DFT results

Formula, Symmetry, System, Theory, Remark, Quadrupole coupling eQVzz/h of ⁷⁵As [MHz], Net spin on the atom (in its Voronoi cell) [electrons]
zinc-blende GaAs, F-43m, "Ir on Ga's site, charge 0, spin 1, about Cs symmetry, nucleus: As with 1 Ir at 2.41 Å and 3 Ga at 2.46 to 2.47 Å, 2.41 Å from the atom with the most spin", PBEsol on HSE06 geometries, the ground state is unsure, -13.4, 0.149